| compound | symmetry | theory | optical dielectric constant (real part, 633 nm) | imaginary part of the dielectric constant at a wavelength of 633 nm |
|---|---|---|---|---|
| Co₃PtAl₄ | No. 123 | DFT (r2SCAN) | -0.11 | 15 |